Q: What does RPBE give for the Ti5AlGeSi8 (001) surface [Amm2]?
A: The Ead of N using RPBE is -0.71 eV.

Q: What does RPBE give for the (010) surface of La2RhCu2 [Cmcm]?
A: The Ead of N using RPBE is -0.32 eV.

Task: estimate the RPBE result for the (101) surface of SmNiGa [Pnma].
Answer: Ead of N using RPBE -0.82 eV

Task: estimate the RPBE result for HfNi2Zn3 [P6/mmm] (remark: −1.04 eV on another face).
Answer: Ead of N using RPBE -2.08 eV